DFT results

monoclinic HfO2 (P21/c), Te on O's site, on the O site with 3 Hf neighbours at a mean 2.08 Å, net spin 1 μB at charge +1 and 0 μB at charge 0 | r²SCAN (remark: it has rearranged away from the named sites; one charge is never the lowest (negative U); the host also self-traps holes; such barriers missed their lab check, and real ones can be far lower) | classical hole capture barrier at charge 0 from the configuration coordinate diagram: 0.46 eV | Eb (Marcus), hole capture, q = 0: 0.28 eV